Computed values

compound	symmetry	system	method	remark	hole eff. mass (directional harmonic avg.) [m₀]
C<sub>4</sub>H<sub>16</sub>B<sub>5</sub>NO<sub>11</sub>	No. 1	+1.5% biaxial strain in the (001) plane, other dimensions held	HSE06+D3	doubtful	8.998